DFT results

crystal & system & theory & E_mix (reference: Pt3S2Se4 and Pt3S2Te4 sheets of the same type) [meV/atom] \\
\hline
Pt3S2TeSe3 & sheet & r²SCAN & 6.168 \\